Calculated properties

- titanium(III) nitride (Fm-3m), cleavage along a (100) plane doped with Hf at Ti sites, Hf sheet, 2.79 per nm² or 1 per 4 primitive cells of the plane, charge-balanced cell, separation between atomic planes 2.12 Å apart, outermost atoms Ti and N on either side: r²SCAN (remark: not checked against measurements) relaxed ΔW_sep per Hf atom (bulk-to-surface E_seg, negative if embrittling) -0.38 eV, relative shift of the relaxed separation work from the pure-crystal value -5.8 %, Griffith work of fracture after relaxation (both fracture surfaces together) 2.79 J m-2